First-principles data

formula; symmetry; case; theory; remark; result
zinc-blende gallium arsenide; -; interstitial titanium (Ti_i), charge +1, spin 3/2, about Td symmetry, nucleus: As with 4 Ga at 2.45 to 2.46 Å, 6.34 Å from the atom with the most spin, mean of 24 alike; HSE06; -; "⁷⁵As NQCC -3.30 MHz; electric field gradient asymmetry parameter 0.83; integrated spin magnetization in the atom's Voronoi volume 0.003 electrons; PAW-sphere p spin population of the atom 0.001 electrons"
amorphous In-Ga-Zn oxide (In:Ga:Zn = 1:3:6); -; Zn atom (bonded to 4 O at 1.96 to 1.99 Å), defect-free, quenched sample 6; r2SCAN; "such values missed their lab check; a learned potential made the glass"; "⁶⁷Zn quadrupole coupling C_Q (eQV_zz/h) 23.3 MHz; quadrupolar asymmetry parameter η_Q 0.42"
cubic yttrium oxide; -; complex formed by calcium substituting for yttrium and nitrogen substituting for oxygen (Ca_Y–N_O), charge +1, spin 1/2, on the Y site with 6 O at a mean 2.28 Å, about C1 symmetry, nucleus: Ca with 5 O at 2.27 to 2.33 Å and 1 N at 2.36 Å, part of the defect, 2.36 Å from the atom with the most spin; HSE06; the isotropic part lacks core polarization; "⁴³Ca hyperfine tensor eigenvalue of smallest absolute value -1.32 MHz; intermediate-magnitude principal value of the ⁴³Ca hyperfine tensor 2.52 MHz; largest principal ⁴³Ca hyperfine interaction constant by absolute value 3.00 MHz"
(100)-oriented Si0.5Ge0.5 with a 2×1 surface whose dimer atoms each carry one H; -; etch step (*Ge)(*Si)(*SiH)Ge(OH) + H2O(g) → (*Ge)(*SiH)Ge(OH)2 + *SiH (H2O breaking the Ge-Si back bond), initial d(Ge–O) = 1.81 Å, d(Ge–Si) = 2.40 and 2.48 Å, d(Ge–Ge) = 2.45 Å at the reacting Ge, cleaved bond 2.40 Å, cell area 1.22 nm²; HSE06-D3(BJ)//r2SCAN+rVV10; "r2SCAN+rVV10 missed its lab check on barriers; one random arrangement of the alloy"; "activation energy from the adsorbed state 1.89 eV; barrier height relative to the separated reactants 1.43 eV; activation energy of the reverse reaction 1.01 eV"
amorphous In-Ga oxide (In:Ga = 1:2); -; "O atom (bonded to 1 In and 2 Ga; 3.65 Å from the defect) at an O vacancy (charge +2; the missing O was bonded to 2 In and 1 Ga; nearest metals Ga at 2.0 Å, In at 2.1 Å, In at 2.5 Å, In at 3.0 Å and In at 3.2 Å)"; r2SCAN; "such values missed their lab check; a learned potential made the glass"; "¹⁷O QCC (C_Q) 6.89 MHz; quadrupolar asymmetry parameter η_Q 0.22"
silicon oxidation by aqueous H2O2 in the cluster approximation (Si-Si bond of Si(SiH3)F2-SiH3); -; 1 additional explicit water molecule(s), etchant 1 mol/L, stepwise oxidation; LC-ωPBE-D3(BJ)/SMD//B3LYP-D4; this method missed its lab check; "reactant-complex free energy at 25 °C, referenced to the free reactants 25.3 kJ/mol; activation free energy from the separated reactants to the first transition state (Si–O bond formation) at 25 °C 79.4 kJ/mol; Gibbs free energy at 25 °C of adduct intermediate Int1 referenced to the infinitely separated reactants 67.1 kJ/mol; Gibbs energy ΔG of transition state 2 (transfer of hydrogen) relative to the infinitely separated reactants at 25 °C 103.3 kJ/mol; Gibbs free energy change from the separated reactants to the second intermediate, an adduct, at 25 °C 75.3 kJ/mol; relative Gibbs energy of the post-reaction complex (25 °C, separated reactants as zero) -517.0 kJ/mol"
Si(111), with one Cl on each top Si atom; -; "C atom (in C4H10AlO; bonded to H, O and 2 C) of reacted AlMe2(OiPr) (split into C4H10AlClO (with Cl from the slab, with no bond to the surface) and CH3 (on Si)), coverage 0.87 per nm²"; r2SCAN ΔSCF on r2SCAN+rVV10 geometries; "its lab check passed, but had no case like this; other products may be lower"; C 1s core ionization energy (relative to the vacuum level of the surface with no adsorbate, calibrated using one experimental peak) 291.18 eV
neutral Si–N hydrolysis of Si(NH2)3-NH2 (Si3N4 cluster model) in water; -; in pure water, 4 extra waters treated explicitly, associative pathway other than the most favorable one found; ωB97M-V/C-PCM//B3LYP-D4; "this method missed its lab check; ωB97M-V's Si-N barriers are far below those from measured etch rates"; overall free-energy barrier ΔG‡ (25 °C, largest climb from the reactants or any earlier minimum) 86.4 kJ/mol
monoclinic gallium oxide; -; complex formed by indium substituting for gallium and an oxygen vacancy defect (In_Ga–Vac_O), charge +1, spin 1/2, on the Ga site with 4 O at a mean 1.84 Å and the O site with 3 Ga at a mean 1.91 Å, about Cs symmetry, nucleus: Ga with 6 O at 1.92 to 2.08 Å, 3.53 Å from the atom with the most spin, mean of 2 alike; DD-PBE0 on HSE06 geometries; this charge is never the stable one; "C_Q(⁶⁹Ga) 12.6 MHz; integrated spin magnetization in the atom's Voronoi volume 0.002 electrons"
amorphous-phase In2O3; -; "O atom (of a hydroxyl; neighbours In at 2.34 Å (which has 6 O), In at 2.37 Å (6 O), In at 2.38 Å (5 O), In at 2.48 Å (6 O); H at 0.983 Å; 0.98 Å from the defect) at interstitial H (charge -1; as a hydroxyl; nearest metals In at 2.4 Å, In at 2.6 Å, In at 2.6 Å, In at 2.9 Å and In at 2.9 Å)"; r2SCAN; "such values missed their lab check; a learned potential made the glass; it may ionize in a larger cell; metals trap two of the electrons, and in HSE06 such forms are almost never as stable as charge +1; includes a lasting rearrangement of the glass"; "¹⁷O QCC (C_Q) -3.69 MHz; quadrupolar asymmetry parameter η_Q 0.42"
ZrSi2(021) slab with one Ir atom substituted at the Zr site 1.1 Å below its Si-terminated surface; -; unit-cell axes c < a < b; r2SCAN+rVV10 on rescaled rev-vdW-DF2 geometries; the same calculation in rev-vdW-DF2 missed its lab check on pure metals; "substitution energy E_sub (Ir on the Zr site, elemental solid reference states) 1.21 eV; impurity segregation energy, E(this site) − E(same site type 4.6 Å deep) -1.77 eV"
Zr; P63/mmc; Ir migration by the vacancy mechanism, on Zr's site, paired with a vacancy of Zr; RPBE on r2SCAN geometries; the same calculation in r2SCAN missed its lab check on differences between solutes; "Q with thermal equilibrium vacancies 2.72 eV; activation energy for diffusion with a frozen-in vacancy concentration 0.66 eV"
amorphous In-Ga-Zn oxide (In:Ga:Zn = 2:1:2); -; "O atom (bonded to 2 Ga and 1 Zn; 1.76 Å from the defect) at an O vacancy holding two H (charge +2; as one H on metal and a hydroxyl; the missing O was bonded to 1 In, 1 Ga and 1 Zn; nearest metals Ga at 1.7 Å, In at 2.3 Å, Zn at 2.4 Å, In at 3.3 Å and Zn at 3.4 Å)"; LAK on r2SCAN geometries; "such values missed their lab check; a learned potential made the glass"; ¹⁷O QCC (C_Q) 3.18 MHz
monoclinic hafnium oxide; P21/c; complex formed by silicon substituting for hafnium and tin substituting for hafnium (Si_Hf–Sn_Hf), q = -1, S = 1/2, approximately C1 symmetry; PBEsol on HSE06 geometries; this charge is never the stable one; "net unpaired spin on all hafnium atoms combined 0.08 electrons; net unpaired spin on all oxygen atoms combined 0.55 electrons; net unpaired spin on all silicon atoms combined 0.01 electrons; net unpaired spin on all tin atoms combined 0.36 electrons"
wurtzite aluminum nitride; -; complex formed by boron substituting for aluminum and calcium substituting for aluminum (B_Al–Ca_Al), charge -1, Cs symmetry, local vibrational mode: the 2nd highest of 3; RPBE at r2SCAN's lattice; may lie within the host's longitudinal optical band; ω_harm 904 cm-1
amorphous Ga-Zn oxide (Ga:Zn = 1:1); -; "Zn atom (bonded to 4 O; 3.28 Å from the defect) at an O vacancy with one H 3.9 Å away (charge -1; as H on metal; the missing O was bonded to 3 Ga; the metals nearest to the vacant site are Ga at 1.3 Å, Ga at 1.5 Å, Zn at 1.8 Å, Zn at 3.2 Å and Zn at 3.3 Å)"; r2SCAN; "not checked against measurements; a learned potential made the glass; metals trap two of the electrons; without the cell's charged background, about 0.2 eV higher per unit of positive charge; with the core hole its sign may differ"; "initial-state Zn 1s core-level shift (CLS) from the mean Zn binding energy in the defect-free film -0.40 eV; initial-state Zn 1s core-level shift (CLS) from the same atom's binding energy in the pristine structure -0.05 eV"